Calculated properties

formula & symmetry & case & theory & ab-plane electron-phonon resistivity at 300 K [μΩ cm] & c-axis electron-phonon resistivity at 300 K [μΩ cm] & e-ph coupling constant & average distance an electron travels between collisions at 300 K [nm] \\
\hline
Ru2Ni & P-3m1, trigonal & (0001) in-plane biaxial strain of +2.4% & r²SCAN & 20.68 & 31.74 & 1.008 & 2.357 \\
Cd2LaZn3 & P6/mmm & on the lattice of Mg2LaZn3 & GGA-PBEsol & 120.7 & 62.58 & 1.663 & 2.383 \\